polar orthorhombic (Pca21) HfO2 with Si on 6.25% of the cation sites, (111) film at +2% biaxial strain, one quasi-random Hf30Si2O64 cell, lowest unconstrained path found for polarization reversal in 32 formula units | GGA-PBEsol (remark: not checked against measurements; the polar phase is strongly distorted; the path passes a structure below both polar states) | ferroelectric switching energy barrier 5.6 meV per formula unit
perovskite SrHfO3 with 1 Al for Hf and 1 Nb for Hf in 8 formula units, lowest arrangement found, stress-free, space group P-1, pseudocubic axes a ≤ b ≤ c | PBEsol on r²SCAN+rVV10 geometries (remark: not checked against measurements) | a-axis Born effective charge averaged over the Nb atoms 7.21 e | average Born effective charge of Nb along the b axis 7.12 e | mean cc component of the Born effective charge tensor of Nb 6.24 e | a-axis Born effective charge averaged over the Al atoms 3.57 e | average Born effective charge of Al along the b axis 3.57 e | mean cc component of the Born effective charge tensor of Al 4.11 e
two-Si-backed N dangling-bond trap near the Si$_2$N$_2$O-on-Si(001) interface, 4.6 Å from interface 1 on the amorphous Si$_2$N$_2$O side | TASK (remark: one site in one model; one charge is only metastable; the same calculation in HSE06 missed its lab check) | 0/-1 CTL with respect to the VBM of Si -0.69 eV
LaIr$_5$ [P6/mmm, #191], after r2SCAN structural relaxation | PBEsol + Boltzmann transport with a constant relaxation time (remark: the same calculation in r2SCAN missed its lab check on Hall coefficients for a constant mean free path) | weak-field ordinary Hall coefficient at 295 K with the magnetic field along the a axis 2.40 ×10⁻¹⁰ m³/C | ordinary weak-field Hall coefficient at 295 K with the field along the c axis (negative for electron-like carriers) 3.56 ×10⁻¹⁰ m³/C | ordinary ⟨R$_H$⟩ (295 K, B → 0, orientation average) 2.78 ×10⁻¹⁰ m³/C
Si(100)-(2×1) with H-Si-Si-H surface dimers (one H per dimer atom), reaction [C4H9O3P]H* + HfCl4 → [C4H9O3P]HfCl3* + HCl at a full inhibitor layer of butylphosphonic acid (bound by BuPO3H2 + H* → PC4H10O3* + H2; 5.1 per nm²), surface cell area 1.18 nm² | ωB97M-V//r²SCAN+rVV10 (remark: not checked against measurements; from a constrained structure, not a true saddle; the products lie above the transition state) | transition-state energy relative to the separated reactants 1.01 eV
Al$_{0.25}$Ga$_{0.75}$N with Si$_3$N$_4$ films on its polar faces, mean line of the regular Al atoms inside the Al0.25Ga0.75N in a stack | PBEsol on HSE06 geometries (remark: one small model of the interface; the frozen core made Al's shifts 12% off in test molecules) | site-to-site standard deviation of the initial-state Al 2p binding energy shift 0.06 eV
LaPdGa$_6$ [P4/mmm, #123], after r2SCAN structural relaxation | PBEsol + Boltzmann transport with a constant relaxation time (remark: the same calculation in r2SCAN missed its lab check on Hall coefficients for a constant mean free path; so anisotropic that a polycrystal's value can lie far from the mean) | weak-field ordinary Hall coefficient at 295 K with the magnetic field along the a axis 4.68 ×10⁻¹⁰ m³/C | ordinary weak-field Hall coefficient at 295 K with the field along the c axis (negative for electron-like carriers) 0.045 ×10⁻¹⁰ m³/C | ordinary ⟨R$_H$⟩ (295 K, B → 0, orientation average) 3.13 ×10⁻¹⁰ m³/C
adsorbate-free amorphous Al$_2$O$_3$, reaction [C4H12NSi]* + MoCl5 → Cl* + [C4H12NSi]MoCl4* at a full inhibitor layer of (dimethylamino)trimethylsilane (bound by SiMe3(NMe2) → SiC4H12N* + CH3*; 0.9 per nm²), surface cell area 1.11 nm² | r²SCAN+rVV10 (remark: not checked against measurements; from a constrained structure, not a true saddle; one patch of a glass that a learned potential made; the true top may be higher) | transition-state energy relative to the separated reactants 0.31 eV | E$_a$ from the adsorbed state 1.71 eV
the gas-phase reaction InCl3 + HF → InFCl2 + HCl | ωB97M(2)//ωB97M-V (remark: not checked against measurements; the saddle lies below the separated products; the barrier from the reactants' complex may be much higher) | single-step enthalpy of the transition state relative to separated reactants at 298 K 6.3 kJ/mol
a-SiO$_2$ (4.1 OH/nm²), Si atom (in ClH2OSi; bonded to H, O and Cl, and to O of the surface) of the adsorbed product of the step O-SiHCl2* + H2O → O-SiHCl(OH)* + HCl (earlier: SiHCl3 binds at O-H and loses Cl as HCl), adsorbed at a surface density of 0.69 × 10¹⁴ per cm² | r²SCAN+rVV10 (remark: one small patch, and a learned potential made the glass; the surface is metastable, as it has a lower form; the product may have lower forms) | d(Si–H) 1.46 Å | d(Si–O) 1.61 Å | d(Si–Cl) 2.07 Å | Si(adsorbate)-O(surface) bond distance 1.62 Å | vertical position with respect to the top non-H surface atom prior to adsorption 0.8 Å
a regular Si-O bond near the interface of orthorhombic Hf0.5Zr0.5O2(100) on amorphous SiO2, 0.6 Å into the amorphous SiO2 from interface 1, total charge 0, reaction: among the atoms of Si-O + H2O, a step that breaks Hf-O, Hf-O and O-H and forms Hf-O and O-H | HISS (remark: one path at one site in one model; a more direct path may be much lower; not checked against measurements) | forward reaction barrier 1.93 eV | reverse activation energy 0.41 eV
hexagonal gallium(III) nitride, Pt interstitial ($\mathrm{Pt_{i}}$), charge 0, atom: N with 4 Ga at 1.86 to 1.97 Å, 3.2 Å from the defect | PBEsol ΔSCF on r²SCAN geometries (remark: such values missed their lab check) | N 1s binding energy shift with respect to the pristine bulk 0.19 eV
Ru(0001)-(2×2) with 0.25 ML of O in hcp sites, surface Ru atom (bonded to H and 9 Ru, and to P of the adsorbate; 1.1 Å below the adsorbate-free surface's top heavy atom) beside reacted PH3 (split into PH2 (on Ru) and H (on Ru)), adsorbed at a surface density of 0.99 × 10¹⁴ per cm² | r²SCAN+rVV10 (remark: other products may be lower) | d(Ru–H) 1.78 Å | Ru-Ru bond length (min) 2.63 Å | Ru-Ru bond length (max) 2.75 Å | ruthenium–phosphorus bond distance to the adsorbate 2.28 Å
hydroxylated monoclinic ZrO2(-111), with 4.5 bridging OH per nm², reaction Ru(tmm)(CO)3 → Ru(tmm)(CO)2* + CO (Ru(tmm)(CO)3 = tricarbonyl(trimethylenemethane)ruthenium) at a full inhibitor layer of butanethiol (bound by BuSH + OH* → C4H9S* + H2O; 3.0 per nm²), 1.33 nm² cell, gas at 10 Pa | transition-state theory on rev-vdW-DF2//r²SCAN+rVV10 (remark: not checked against measurements; an unconfirmed saddle; with estimated vibrations) | log10 of the first-order rate constant for reaction of the adsorbed species, in s⁻¹, at 250 °C -5.1
the gas-phase dissociation RhCl2(OH)⁻ → RhCl(OH)⁻ + Cl | ωB97M-V//ωB97X-D3(BJ) (remark: not checked against measurements) | D(0 K) 3.33 eV
bare NiAl(110), C atom (in C4F4; bonded to 2 C, and to Ni and Al of the surface) of reacted hexafluorobutadiene (split into 2 × F (on Al) and C4F4 (on Al and Ni)), coverage 1.08 per nm² | r²SCAN+rVV10 (remark: other products may be lower) | C-C bond length (min) 1.35 Å | C-C bond length (max) 1.46 Å | C(adsorbate)-Ni(surface) bond distance 2.03 Å | C(adsorbate)-Al(surface) bond distance 2.22 Å | vertical position with respect to the top non-H surface atom prior to adsorption 1.7 Å
a-InGaZnO$_4$ cooled at a rate of 3 × 10¹² K/s, Zn atom (neighbours O at 1.90, 1.93, 2.02 and 2.09 Å; nearest metal Zn at 2.88 Å; 2.78 Å from the defect) at interstitial H (charge 0; as H on metal; nearest metals Zn at 1.8 Å, Ga at 2.7 Å, Zn at 2.8 Å, Ga at 3.1 Å and Ga at 3.2 Å) | r2SCAN meta-GGA (remark: a learned potential made the glass; this form is never the stable one in HSE06) | s-channel spin population in the atom's projector augmented-wave sphere -0.001 electrons | l = 1 projected spin population in the atom's PAW augmentation sphere -0.001 electrons | local d spin magnetization in the PAW sphere 0.003 electrons
amorphous oxide with a metal composition of In:Ga:Zn = 2:1:1, In atom (with a share of the trapped electrons; neighbours O at 2.18, 2.26, 2.35 and 2.46 Å; nearest metal Zn at 2.60 Å; 4.01 Å from the defect) at interstitial H (charge -1; as a hydroxyl; nearest metals In at 2.5 Å, Zn at 2.5 Å, In at 2.6 Å, In at 2.6 Å and Zn at 2.7 Å) | LAK on r²SCAN geometries (remark: such values missed their lab check, which had only other elements; a learned potential made the glass; metals trap two of the electrons, and in HSE06 such forms are almost never as stable as charge +1) | ¹¹⁵In C_Q -425 MHz | asymmetry parameter η of the electric field gradient tensor 0.27
monoclinic hafnium dioxide, La-for-Hf substitution ($\mathrm{La_{Hf}}$), charge +2, spin 3/2, about C1 symmetry, nucleus: Hf with 7 O at 2.00 to 2.31 Å, 6.61 Å from the atom with the most spin | r²SCAN on HSE06 geometries (remark: a lower, rearranged state exists; the isotropic part lacks core polarization) | ¹⁷⁷Hf isotropic hyperfine parameter a$_{iso}$ -6.69 MHz | ¹⁷⁷Hf anisotropic hyperfine parameter b (A∥ = a + 2b) 0.41 MHz
CuAu-type NaBi, after r2SCAN structural relaxation | HSE06 + Boltzmann transport with a constant mean free path (remark: the same calculation in r2SCAN missed its lab check; without dispersion, so weakly bound layers or chains may lie too far apart; the lattice has imaginary phonons at 295 K in one or more functionals; so anisotropic that a polycrystal's value can lie far from the mean) | 1/(e·abs(mean R$_H$)) at 295 K 3.46 ×10²² cm⁻³ | Hall mobility at 295 K divided by the mean free path in nm 1.41 cm² V⁻¹ s⁻¹
Zn,O-codoped wurtzite Al$_{0.75}$Sc$_{0.25}$N with 4.17% of the cation sites occupied by Zn and 4.17% of the anion sites by O, σ = 0, Al$_{34}$Sc$_{12}$Zn$_2$N$_{46}$O$_2$ SQS (one configuration), lowest path found for P reversal of 48 f.u., no constraint on the path | r2SCAN meta-GGA (remark: not checked against measurements) | ferroelectric switching energy barrier 74.4 meV per formula unit
one Cr atom on suspended single-layer 1T-PtS$_2$ with a closest-spaced pair of V_S, one per face, at the site where it adsorbs | r²SCAN+rVV10 | q$_{Bader}$(Cr) 0.96 e | Hirshfeld spin moment of Cr 3.98 μB | net spin moment 4 μB | closest Cr–Pt distance 2.51 Å
electron-impact ion-pair formation from gas-phase SiOI giving SiI⁺ and O⁻ | PBE0-D3(BJ)//ωB97X-D3(BJ) (remark: not checked against measurements) | thermochemical onset at 0 K 11.47 eV
magnesium metal (Mg) [Im$\bar{3}$m, #229], after r2SCAN structural relaxation | HSE06 + Boltzmann transport with a constant mean free path (remark: the same calculation in r2SCAN missed its lab check; the lattice has imaginary phonons at 295 K in one or more functionals) | 295 K ordinary Hall coeff. (low field, − for electrons, + for holes) -0.608 ×10⁻¹⁰ m³/C
bare Mo(110) slab, HfCl4 adsorbed on a full inhibitor layer of (dimethylamino)trimethylsilane (bound by SiMe3(NMe2) → SiC5H14N* + ½ H2; 2.0 per nm²), less one molecule per cell,, surface cell area 1.54 nm² | transition-state theory on optB88-vdW//r²SCAN+rVV10 (remark: not checked against measurements; with estimated vibrations) | activation energy for molecular desorption from the Arrhenius equation at 250 °C 3.01 eV | log10 k$_{des}$ (k$_{des}$ in s⁻¹) for desorption of the intact molecule at 150 °C -18.8 | log10 k$_{des}$ (k$_{des}$ in s⁻¹) for desorption of the intact molecule at 250 °C -11.9 | log10 k$_{des}$ (k$_{des}$ in s⁻¹) for desorption of the intact molecule at 350 °C -7.2
Al substituting for Ni at the NiAl(110)/Ta-terminated WC-type TaN(0001) coincidence interface, one antisite in an interface area of 1.51 nm², surface-cell ratio 13:20, relative rotation 16.1°, mismatch accommodated in TaN (1.5%, -0.6%) | GGA-PBEsol (remark: the same calculation in r2SCAN missed its lab check; an idealized interface, with no sites tried inside the TaN; the conductor would break within itself first) | work-of-separation change per antisite atom, Rice–Wang, NiAl fracture surface (embrittling if negative) -0.32 eV
a-In-Ga-O (cation ratio In:Ga = 1:1), In atom (bonded to 6 O at 2.07 to 2.52 Å), melt-quench model no. 2, without defects | HSE06 on r²SCAN geometries (remark: such values missed their lab check, which had only other elements; a learned potential made the glass) | ¹¹⁵In C_Q 158 MHz
Cu + Lu system (two neutral atoms in free space), zero of energy at infinitely separated atoms, lowest electronic state obtained | scalar-relativistic MP2 (remark: not checked against measurements; less sure, as one determinant describes the pair poorly) | two-body interaction energy at 1.4 Å separation 19.02 eV
bare W(110) slab, HfCl4 adsorbed on a full inhibitor layer of butylphosphonic acid (bound by BuPO3H2 → PC4H10O3* + ½ H2; 5.4 per nm²), surface cell area 1.48 nm² | optB88-vdW//r²SCAN+rVV10 (remark: not checked against measurements; the reference layer relaxed to a lower form) | molecular ΔE$_{ads}$ (negative for binding) -0.58 eV
InP (F-43m) with Mg on 3.12% of the In sites (6.1×10²⁰ cm⁻³), periodic array of neutral dopants, at the undoped r2SCAN+rVV10 lattice, no spin-orbit coupling | r2SCAN meta-GGA (remark: not checked against measurements) | hole–dopant scattering potential (rms matrix element × cell volume) for states 0.53 Å⁻¹ apart and 0.23 eV from the band edge 19 eV Å³
GeS$_2$ (amorphous), reaction Ge-S + H2O → Ge-OH + H-S of one molecule with one Ge-S bond, mean from a sample of 3 typical bonds | PBE0-D3(BJ) on r²SCAN+rVV10 geometries (remark: the same calculation in r2SCAN+rVV10 missed its lab check on reaction energies; a learned potential made the glass) | net reaction energy E$_{rxn}$ (reference: molecule in vacuum and empty glass matrix, negative values favorable) 0.44 eV
dissociative (e,2e) reaction of gas-phase SnFI$_2$ leading to neutral SnFI and the I⁺ ion | CCSD(T)//ωB97X-D3(BJ) (remark: not checked against measurements) | thermochemical onset at 0 K 11.01 eV